| formula | space group | system | method | remark | result |
|---|---|---|---|---|---|
| GaCdAsS | No. 160 | hole-type charge carriers | r2SCAN with spin–orbit coupling | The undoped crystal's own electrons and holes change the coefficient by 10 μV/K or more up to 10¹⁸ per cm³ at 900 K, and the second set's often at heavier doping and lower temperature too. Those values hang on the gap, and on giving electrons and holes the same relaxation time. r2SCAN usually makes a gap too narrow. HSE06 gives these bands a gap of 1.30 eV | S (300 K, doping 1e+18 cm⁻³) 363 uV/K; S (300 K, doping 1e+19 cm⁻³) 191 uV/K; S (300 K, doping 1e+20 cm⁻³) 100 uV/K; S (300 K, doping 1e+21 cm⁻³) 32 uV/K |
| YSbSe3 | P21/m | holes | r2SCAN with spin–orbit coupling | The undoped crystal's own electrons and holes change the coefficient by 10 μV/K or more up to 10¹⁸ per cm³ at 900 K, and the second set's often at heavier doping and lower temperature too. Those values hang on the gap, and on giving electrons and holes the same relaxation time. r2SCAN usually makes a gap too narrow. HSE06 gives these bands a gap of 1.27 eV | S (300 K, doping 1e+18 cm⁻³) 478 uV/K; S (300 K, doping 1e+19 cm⁻³) 282 uV/K; S (300 K, doping 1e+20 cm⁻³) 106 uV/K; S (300 K, doping 1e+21 cm⁻³) 29 uV/K |
| lead hexafluorozirconate | No. 67 | hole-type charge carriers | HSE06 with spin–orbit coupling | - | S (300 K, doping 1e+18 cm⁻³) 571 uV/K; S (300 K, doping 1e+19 cm⁻³) 375 uV/K; S (300 K, doping 1e+20 cm⁻³) 199 uV/K; S (300 K, doping 1e+21 cm⁻³) 80 uV/K |
| Rb2KYF6 | P21/c | electrons | r2SCAN with spin–orbit coupling | - | S (300 K, doping 1e+18 cm⁻³) -414 uV/K; S (300 K, doping 1e+19 cm⁻³) -223 uV/K; S (300 K, doping 1e+20 cm⁻³) -73 uV/K |
| trigonal dilithium hexafluorozirconate | - | hole-type charge carriers | r2SCAN with spin–orbit coupling | The holes are so heavy that they may hop rather than move in bands, which the calculation assumes | S (300 K, doping 1e+18 cm⁻³) 884 uV/K; S (300 K, doping 1e+19 cm⁻³) 686 uV/K; S (300 K, doping 1e+20 cm⁻³) 488 uV/K; S (300 K, doping 1e+21 cm⁻³) 294 uV/K |
| Al₂Ca₄Si₂O₁₁ | No. 5 | hole-type charge carriers | HSE06 with spin–orbit coupling | - | S (300 K, doping 1e+18 cm⁻³) 792 uV/K; S (300 K, doping 1e+19 cm⁻³) 594 uV/K; S (300 K, doping 1e+20 cm⁻³) 396 uV/K; S (300 K, doping 1e+21 cm⁻³) 196 uV/K |
| bismuth scandium oxide BiScO₄ | No. 13 | electron carriers | r2SCAN with spin–orbit coupling | - | S (300 K, doping 1e+18 cm⁻³) -390 uV/K; S (300 K, doping 1e+19 cm⁻³) -202 uV/K; S (300 K, doping 1e+20 cm⁻³) -76 uV/K; S (300 K, doping 1e+21 cm⁻³) -36 uV/K |
| OsSbSe | No. 14 | hole-type charge carriers | r2SCAN with spin–orbit coupling | The undoped crystal's own electrons and holes change the coefficient by 10 μV/K or more up to 10¹⁸ per cm³ at 900 K, and the second set's often at heavier doping and lower temperature too. Those values hang on the gap, and on giving electrons and holes the same relaxation time. r2SCAN usually makes a gap too narrow. HSE06 gives these bands a gap of 1.63 eV | S (300 K, doping 1e+18 cm⁻³) 628 uV/K; S (300 K, doping 1e+19 cm⁻³) 432 uV/K; S (300 K, doping 1e+20 cm⁻³) 252 uV/K; S (300 K, doping 1e+21 cm⁻³) 100 uV/K |